When monoclinic CdSiSe2S [C2/m] is calculated with an independent-particle absorption spectrum (r2SCAN, shifted to HSE06's gap), the birefringence at 589 nm is 0.108, the refractive index at 589 nm is 2.46 and the calculated height of the onset of absorption above the band gap is 0.39 eV. We ran a calculation of effective masses (r2SCAN on HSE06+D3's structure, without spin-orbit coupling) on InSeI [Pnma] and found that its hole mass in the lightest direction is 0.35 mₑ, its hole mass in the heaviest direction is 15.76 mₑ, its holes' distance to the next band at their edge is 0.03 eV, its electrons' least distance to the next band, among the states near their edge is 0.58 eV and its holes' least distance to the next band, among the states near their edge is 0.00 eV. When orthorhombic SrAc2Te7 [Cmmm] is calculated with r2SCAN+rVV10, the formation energy is -1.4 eV/atom. When tetragonal Li2CuSi2 [I41/amd] is calculated with PBEsol, the net magnetic moment is 0.0 μB/atom. We ran r2SCAN, from the optical spectrum on Li3MgPt2Ge2 [P-4m2] and found that its plasma energy of the free electrons is 6.64 eV. We ran r2SCAN on rhombohedral TiTaC2 [R-3m] and found that its volume is 11 Å³/atom. We ran r2SCAN, of the electrons alone, at long wavelengths on Y2Te5O13 [P-1] and found that its birefringence is 0.101 and its refractive index is 2.069. We ran r2SCAN on tetragonal B2SO6 [I-42d] and found that its calculated least direct gap is 7.24 eV. We ran r2SCAN+rVV10 on orthorhombic ScCoSi2 [Cmcm] and found that its formation energy is -0.7 eV/atom. When molybdite (MoO3) is calculated with r2SCAN+D4, the hole mass in the lightest direction is 0.91 mₑ, the hole mass in the heaviest direction is 15.14 mₑ, the holes' distance to the next band at their edge is 0.00 eV and the mean hole mass within the layers is 1.21 mₑ. We ran r2SCAN+rVV10 on hexagonal Ca2PtGe3 [P6/mmm] and found that its highest plasma frequency of any direction is 3.86 eV and its difference between the highest and the lowest plasma frequency is 1.04 eV. We ran LDA on tetragonal BaRu2Sb2 [I4/mmm] (compare: mixture) and found that its volume in LDA is 22.83 Å³ per atom and its formation energy in LDA is -0.428 eV per atom.